Simulation summary

CoPdSi4 in P4/mmm was studied in r2SCAN, where its computed band gap equals 0.0 eV.
Within N12, tetragonal BiTi2Hf2Sb in I4mm is found to have a computed band gap of 0.0 eV.
Within HSE06, monoclinic Ag2Zn2Pt in Cm is found to have a computed band gap of 0.0 eV.
triclinic CsB3S5 in P1 (ε = +3% along [100], all other strain components zero) was studied in PBEsol, where its computed band gap equals 2.4 eV.
Within PBE0-1/3, rhombohedral MgHg3CdSe5 in R3m (under 1.5 GPa) is found to have a computed band gap of 1.7 eV.
Within PBEsol, ScPtPd2 in P4/mmm is found to have a computed band gap of 0.0 eV.
rhombohedral VSrSb2 in R-3m (same cell size and shape as SrZrSb2) was studied in revTPSS, where its computed band gap equals 0.0 eV.
orthorhombic In2TeSe in Fmmm (biaxially strained by -0.75% in the (010) plane) was studied in r2SCAN (remark: doubtful: the gap is so narrow that the bands may be crossed or inverted), where its computed band gap equals 0.1 eV.
tetragonal CoMnN2 in I-42d was studied in PBEsol, where its computed band gap equals 0.0 eV.
Within PBEsol+DMFT, cubic Fe4TiMg in F-43m is found to have a computed band gap of 0.0 eV.
Within LDA, a 2D form of cadmium(II) iodide (CdI2) is found to have a computed band gap of 2.4 eV.
tetragonal PbPd5As in P4/mmm (biaxially strained by -2.4% in the (001) plane) was studied in HSE06, where its computed band gap equals 0.0 eV.
orthorhombic V2MgS4 in Imm2 (under 4 GPa) was studied in PBEsol, where its computed band gap equals 0.2 eV.
rhombohedral platinum(IV) sulfide (PtS2) in R-3m (under 8 GPa) was studied in rev-vdW-DF2, where its computed band gap equals 0.6 eV. In the lab, PtS2 (P-3m1) at ambient pressure shows a band gap of 0.95 eV.
Within HSE06, monoclinic ZnPb5Se6 in C2/m (ε = +3% along [001], all other strain components zero) is found to have a computed band gap of 1.1 eV.
C18H14N2S4 in P21/c (+1% biaxial strain in the (100) plane, other dimensions held) was studied in HSE06+D3(BJ), where its computed band gap equals 3.0 eV.